Calculated properties

crystal; symmetry; system; theory; surface energy per unit area [J/m2]
TmIrSn (11-21); P-62m; -; r²SCAN; 1.29
BaNiIn2 (041); Cmcm; no spin; r²SCAN; 0.72
Fe2NiB (011); Pnma; -; r²SCAN; 2.43
Pr3Mg7In4 (112); C2/m; -; r2SCAN+rVV10; 1.00